An O atom (bonded to 2 In and 1 Zn; 3.17 Å from the defect) at an O vacancy (charge +2; the missing O was bonded to 1 In, 1 Ga and 1 Zn; nearest metals Ga at 2.4 Å, Zn at 2.6 Å, In at 2.6 Å, Ga at 2.8 Å and Ga at 2.9 Å) in amorphous In-Ga-Zn-O (In:Ga:Zn = 1:4:1) was studied in HSE06 on r2SCAN geometries (remark: such values missed their lab check; a learned potential made the glass), where its NQCC C_Q for ¹⁷O equals 5.00 MHz.
Within LAK on r2SCAN geometries, an O atom (bonded to 1 Ga and 2 Zn; to 1 Ga and 3 Zn without the defect; 2.14 Å from the defect) at an O vacancy (charge +2; the missing O was bonded to 3 Zn; nearest metals Zn at 1.8 Å, Zn at 1.9 Å, Ga at 3.0 Å, Ga at 3.1 Å and Ga at 3.2 Å) in amorphous ternary oxide containing gallium and zinc in a mole ratio of 1 to 2 (remark: such values missed their lab check; a learned potential made the glass; includes a lasting rearrangement of the glass) is found to have a NQCC C_Q for ¹⁷O of 4.41 MHz.
An O atom (bonded to 3 Ga; 2.96 Å from the defect) at interstitial H (charge -1; as a hydroxyl; nearest metals Ga at 2.5 Å, Ga at 2.6 Å, Ga at 2.9 Å, Ga at 3.2 Å and Ga at 3.2 Å) in a-Ga2O3 was studied in r2SCAN (remark: such values missed their lab check; a learned potential made the glass; it may ionize in a larger cell; metals trap two of the electrons), where its NQCC C_Q for ¹⁷O equals 5.67 MHz and its quadrupole asymmetry parameter η equals 0.37.
An O atom (bonded to 2 Ga and 1 Zn at 1.82 to 1.99 Å) in amorphous In-Ga-Zn-O (In:Ga:Zn = 3:1:1) (defect-free, quenched sample 6) was studied in HSE06 on r2SCAN geometries (remark: such values missed their lab check; a learned potential made the glass), where its NQCC C_Q for ¹⁷O equals 4.18 MHz.